Calculated properties

SrRuO₃ in I4/mcm, tetragonal, -1% equibiaxial strain in (110)
functional: r2SCAN meta-GGA
lowest optical phonon at the zone centre (negative if imaginary): -107.0 cm⁻¹

CsRbAuI in F4̄3m, cubic
functional: r2SCAN0
calculated smallest direct gap: 4.615 eV

MgScTi₂N in P4/mmm, tetragonal
functional: DFT (PBEsol)
formation energy: -0.80 eV per atom

BaSr₂Ca₂O₅ in C2/m, monoclinic
functional: MACE-MPA-0+D3(BJ) (machine-learned potential)
formation energy: -2.98 eV per atom